Simulation summary

Calculations on the decomposition of surface-bound MoO₂I₂ to surface-bound MoOI₂ and O on Mo(110) with 14.3 coadsorbed Zn atoms per nm² (surface cell area 1.12 nm²) with rev-vdW-DF2 (remark: DFT didn't follow the whole path) yield a Mo-O distance in the transition state (breaking bond) of 3.00 Å, a magnitude of the transition state's imaginary frequency (rigid slab) of 28 cm-1, a net Bader charge on the adsorbate in the transition state of -1.34 e and a zero-point correction to the forward barrier of -0.01 eV.